formula; space group; case; theory; remark; result
MoP; P-6m2; C trapped at a vacancy of Mo, C next to 3 P and 1 Mo, including the vacancy's formation, C taken from diamond, removed Mo referred to the pure element; DFT-r2SCAN; not checked against measurements; solution energy (without zero-point energy) 4.47 eV
TiSi2; Cmcm; Pt on Ti's site; DFT-r2SCAN; not checked against measurements; solution energy (against bulk Pt and bulk Ti) 2.74 eV
ScAl; Pm3̄m; Mo_{Al}, chemical potentials bounded by the elemental phases or spontaneous vacancy formation, competing compounds not considered; RPBE on r2SCAN geometries; not checked against measurements; "solution energy (Sc-rich, Mo from bulk Mo) -0.78 eV; solution energy (Al-rich, Mo from bulk Mo) 0.08 eV"
an extra Ti atom in amorphous Ni55W45; -; relaxed from the largest voids, mean over sites; PBEsol on r2SCAN geometries; "not checked against measurements; a learned potential made the glass"; "solution energy (against bulk Ti) -0.60 eV; solution energy at the easiest hop's saddle (against bulk Ti) 2.04 eV"
tungsten mononitride; Pm3̄m; Ga_{W}, chemical potentials bounded by the elemental phases or spontaneous vacancy formation, competing compounds not considered; RPBE on r2SCAN geometries; not checked against measurements; "solution energy (W-rich, Ga from bulk Ga) 2.71 eV; solution energy (N-rich, Ga from bulk Ga) 2.23 eV"
hafnium carbide; Fm3̄m; Cd_{Hf}; RPBE on r2SCAN geometries; not checked against measurements; solution energy (against bulk Cd and bulk Hf) 7.02 eV
interstitial Ir in amorphous MgSiO₃; -; charge state q = 0, lowest-energy site per supercell, averaged over supercells; PBEsol on r2SCAN geometries; "not checked against measurements; a learned potential made the glass; the glass settled further in some cells"; "solution energy (against bulk Ir) 4.26 eV; solution energy (against a free Ir atom) -4.12 eV"
interstitial Rh in amorphous CaMgSi₂O₆; -; charge state +3, EF at midgap, averaged over the lowest-energy site of each cell; r2SCAN+rVV10 on r2SCAN geometries; "not checked against measurements; a learned potential made the glass"; "solution energy (against bulk Rh) 4.03 eV; solution energy (against a free Rh atom) -1.76 eV"
nickel monosilicide; Pnma; Cᵢ, most favorable position, C surrounded by 3 Si and 3 Ni atoms, supplied by CH₄ decomposition with H₂ evolution; DFT-r2SCAN; not checked against measurements; "solution energy (without zero-point energy) 4.48 eV; solution energy (with zero-point energy) 3.94 eV"
HfAl₂O₅ in the amorphous state; -; one Ar atom, lowest-energy interstitial site of one cell, centre 0.74 Å from the nearest pristine host atom, shortest contact with the host Ar···O 2.59 Å; r2SCAN+rVV10; "not checked against measurements; a learned potential made the glass; bonds of the glass change; counted from a lower form of the glass"; "solution energy (from the free gas, negative if bound) 1.89 eV; zero-point correction to the solution energy 0.04 eV"
ZrC; Fm-3m; Ir on Zr's site, rich limits set by the pure elements or spontaneous vacancies, ignoring other compounds; PBEsol on r2SCAN geometries; not checked against measurements; "solution energy (Zr-rich, Ir from bulk Ir) 3.59 eV; solution energy (C-rich, Ir from bulk Ir) 2.63 eV"
Ti₂CN; I4₁/amd; bound Cl–vacancy pair, with the vacancy on the Ti site,, Cl next to 5 Ti and 4 C and 5 N, host C displaced off the lattice sites, including the vacancy's formation, Cl taken from Cl2 gas, removed Ti referred to the pure element; PBEsol on rescaled r2SCAN geometries; not checked against measurements; "solution energy (without zero-point energy) 6.23 eV; solution energy (with zero-point energy from r2SCAN) 6.28 eV"
Ti₂AlN; P6₃/mmc; Ga_{N}; RPBE on r2SCAN geometries; not checked against measurements; solution energy (against bulk Ga and N2) 6.32 eV
tungsten carbide; P6̄m2; Au_{C}, chemical potentials bounded by the elemental phases or spontaneous vacancy formation, competing compounds not considered; RPBE on r2SCAN geometries; not checked against measurements; "solution energy (W-rich, Au from bulk Au) 9.20 eV; solution energy (C-rich, Au from bulk Au) 9.61 eV"
niobium carbide; Fm3̄m; Pt_{C}; RPBE on r2SCAN geometries; "not checked against measurements; the ideal crystal is unstable in this method"; solution energy (against bulk Pt and diamond) 3.21 eV
an extra Ag atom in amorphous SiO2 with one OH group to six Si; -; charge 0, mean over cells' lowest sites; DD-PBE0 on r2SCAN geometries; "not checked against measurements; the glass is a bond-switching model; the glass settled further in some cells"; solution energy (against a free Ag atom) 0.15 eV
nickel disilicide; Fm3̄m; Pt_{Ni}; optB86b-vdW on r2SCAN geometries; not checked against measurements; solution energy (against bulk Pt and bulk Ni) 0.07 eV
TiB2; P6/mmm; Y on Ti's site, rich limits set by the pure elements or spontaneous vacancies, ignoring other compounds; DFT-r2SCAN; "not checked against measurements; may not be converged with the cell's size"; "solution energy (Ti-rich, Y from bulk Y) 2.90 eV; solution energy (B-rich, Y from bulk Y) -0.47 eV"
interstitial Ta in amorphous Si₂N₂O; -; charge state +1, EF at midgap, averaged over the lowest-energy site of each cell; HSE06 on r2SCAN geometries; "not checked against measurements; a learned potential made the glass; the guest binds to a flaw of the glass in some cells; the glass settled further in some cells"; solution energy (against a free Ta atom) -5.78 eV
cobalt disilicide; Fm3̄m; La_{Co}, chemical potentials bounded by the elemental phases or spontaneous vacancy formation, competing compounds not considered; DFT-r2SCAN; not checked against measurements; "solution energy (Co-rich, La from bulk La) 4.72 eV; solution energy (Si-rich, La from bulk La) 3.49 eV"
vanadium disilicide; P6₂22; Sᵢ, most favorable position, S surrounded by 4 Si and 4 V atoms, with respect to S in gaseous S₂; PBEsol on rescaled r2SCAN geometries; not checked against measurements; "solution energy (without zero-point energy) 4.26 eV; solution energy (with zero-point energy from r2SCAN) 4.30 eV"
divanadium nitride; P3̄1m; Znᵢ; RPBE on r2SCAN geometries; not checked against measurements; solution energy (against bulk Zn) 5.16 eV
ditantalum nitride; P3̄1m; Mg_{Ta}, chemical potentials bounded by the elemental phases or spontaneous vacancy formation, competing compounds not considered; RPBE on r2SCAN geometries; not checked against measurements; "solution energy (Ta-rich, Mg from bulk Mg) 1.01 eV; solution energy (N-rich, Mg from bulk Mg) -0.17 eV"
CuAl2; I4/mcm; Y on Cu's site; PBEsol on r2SCAN geometries; not checked against measurements; solution energy (against bulk Y and bulk Cu) 2.41 eV
TiN; Fm-3m; Cr on Ti's site; DFT-r2SCAN; not checked against measurements; solution energy (against bulk Cr and bulk Ti) 2.47 eV
TiC; Fm-3m; Cl trapped at a vacancy of C, Cl next to 6 Ti and 12 C, including the vacancy's formation, Cl taken from HCl with release of H2, removed C referred to the pure element; RPBE on rescaled r2SCAN geometries; not checked against measurements; "solution energy (without zero-point energy) 1.82 eV; solution energy (with zero-point energy from r2SCAN) 1.84 eV"
dinickel silicide; Pnma; Sbᵢ; DFT-r2SCAN; "not checked against measurements; it pushes an atom of Si off its site"; solution energy (against bulk Sb) 5.65 eV
iridium oxide; P4₂/mnm; bound C–vacancy pair, with the vacancy on the O site,, C surrounded by 3 Ir and 1 O, including the cost of creating the vacancy, relative to C in diamond and pure elemental O; r2SCAN+rVV10 on rescaled r2SCAN geometries; not checked against measurements; solution energy (without zero-point energy) 3.09 eV
osmium; P6₃/mmc; Hf_{Os}; PBEsol on r2SCAN geometries; not checked against measurements; solution energy (against bulk Hf) -0.28 eV
rhodium silicide; Pnma; Na_{Si}; optB86b-vdW on r2SCAN geometries; not checked against measurements; solution energy (against bulk Na and bulk Si) 3.22 eV
trinickel silicide; Pm3̄m; Pd_{Ni}, chemical potentials bounded by the elemental phases or spontaneous vacancy formation, competing compounds not considered; RPBE on r2SCAN geometries; not checked against measurements; "solution energy (Ni-rich, Pd from bulk Pd) 0.39 eV; solution energy (Si-rich, Pd from bulk Pd) -0.18 eV"
hafnium diboride; P6/mmm; K_{Hf}; DFT-r2SCAN; "not checked against measurements; may not be converged with the cell's size"; solution energy (against bulk K and bulk Hf) 7.26 eV